Simulation summary

DFT (r2SCAN) gives rhombohedral Y3ZrO6 [#148] an E_f of -3.68 eV atom⁻¹.